First-principles data

We ran DFT (PBE) on a monoclinic FeMoSi2(001) slab [P2_1] (9.4 Å thick film) and found that its electron work function is 3.6 eV.